1. MnReGa₂Si₂ (manganese rhenium gallium silicide) (Imma): r2SCAN mean distance from Mn to its 14 nearest neighbours 2.741 Å
2. MnVCo₆Ga₄ intermetallic (C2/m): r2SCAN (remark: doubtful) mean distance from Mn to its 14 nearest neighbours 2.630 Å, mean distance from V to its 14 nearest neighbours 2.630 Å